Calculated properties

| formula | symmetry | case | method | remark | result |
|---|---|---|---|---|---|
| cubic GeO | P2_13, #198 | - | PBEsol | without LO-TO splitting | highest-frequency Γ mode without LO–TO splitting 445 cm^-1 |
| tetragonal Co2ZnSi2 | P4/mbm, #127 | - | LAK | - | calculated band gap 0.00 eV |
| RuAgZn2 | Fm-3m | - | r2SCAN | - | D_calc 9.989 g/cc; mean NN distance 2.637 angstrom; a 6.090 angstrom; mean distance between the silver site and the 8 closest atoms 2.637 angstrom |
| monoclinic WMo2S4Te2 | Cm, #8 | - | r2SCAN+D3(BJ) | without LO-TO splitting | highest-frequency Γ mode without LO–TO splitting 430 cm^-1 |
| rhombohedral Al2AuZn3 | R-3m, #166 | at the lattice parameters of Mg2AuZn3 | LAK | - | electronic density of states near the Fermi level (within about 0.2 eV) 0.331 states/eV per atom |
| orthorhombic ordered MgS0.2Te0.8 | Imm2, #44 | - | LDA | - | formation energy per atom -0.95 eV/atom |
| rhombohedral AlBAs2 | R3m, #160 | under biaxial strain of -2% in the (0001) plane | PBEsol | - | mean atomic volume 17.6 Å3/atom |
| tetragonal Ta2Pb | I4/mmm, #139 | - | HSEsol | - | B_0 176 GPa |
| CsKNa2S2 | P4mm | - | MGGAC | - | effective mass of electrons 0.35 m_0 |
| CaPt3B | P4mm | - | r2SCAN | - | formation energy per atom -0.78 eV/atom |
| orthorhombic TaMo3 | Immm, #71 | - | OFR2 | - | mean atomic volume 15.9 Å3/atom |
| monoclinic ordered Sn0.5Ge0.5Se2 | C2, #5 | under uniaxial strain of -1% in the [100] direction | HSE06 | - | lowest ω_opt(Γ) (< 0 if imaginary) 48.16 cm^-1 |